DFT results

clean CoSi2(111) surface with Si–Co–Si trilayer termination, surface Co atom (bonded to H and 7 Si; 0.5 Å below the adsorbate-free surface's top heavy atom) beside reacted SiH4 (split into SiH3 (on Co) and H (on Co and Si)), at a coverage of 0.91/nm²
functional: r2SCAN ΔSCF on r2SCAN+rVV10 geometries
remark: its lab check passed, but had no case like this; its calibration, in a metal, may not carry over; other products may be lower
Fermi-referenced Co 2p3/2 XPS binding energy calibrated to a single measured peak: 778.43 eV